Simulation summary

1. Cu2Ag2In3Sn (Pmm2): DFT (PBE) atomic volume 20.3 Å3/atom